Q: What does DFT (r2SCAN) give for a random mixed crystal of Lu2Ti0.2Sn1.8O7 in Fd-3m, No. 227?
A: The mean nearest neighbour distances (Ti–O) is 1.96 Å and the mean nearest neighbour distances (Sn–O) is 2.04 Å.

Q: What does DFT (r2SCAN) give for a matlockite-type calcium chloride fluoride(113) slab (Cl termination above Ca)?
A: The surface energy is 0.50 J/m².

Q: What does DFT (r2SCAN) give for the (210) surface of Ru2Si in Pnma (ending in Ru over Si, Ru and Ru)?
A: The work function is 4.87 eV.

Q: What does r²SCAN+U give for an Ag1 F5 Ni1(010) slab in C2/c, No. 15 (a half layer of F termination above 3 F)?
A: The surface energy is 0.46 J/m².

Q: What does DD-RSH-CAM give for Ag on In's site in ZnInGaO4 in R3m?
A: The emission width at 300 K (hole capture at charge -1) is 0.56 eV.

Task: estimate the r²SCAN with HSE06 band edges result for N_O in In1 O6 Sr2 Ta1 in C2/m, No. 12 (site 8j at 0.04 0.26 0.3, in the growth that favours it most).
Answer: formation energy with Fermi level at valence band top (charge +3) -1.55 eV, formation energy with Fermi level at valence band top (charge +2) -0.59 eV, formation energy with Fermi level at valence band top (charge +1) 1.25 eV, formation energy with Fermi level at valence band top (charge 0) 2.78 eV and formation energy with Fermi level at valence band top (charge -1) 4.81 eV

Task: estimate the DFT (r2SCAN) result for a Ge3 Sb3 Y10(10-10) slab in P-62m, No. 189 (GeSb termination above 2 Y).
Answer: surface energy 1.08 J/m²

Task: estimate the r²SCAN+rVV10 result for Ta2NiS5 in Cmcm.
Answer: exfoliation energy 19.3 meV/Å², exfoliation energy 62 meV/atom, layer work function 5.49 eV, layer thickness between outermost nuclei 4.04 Å and layer strain when freed 0.0 %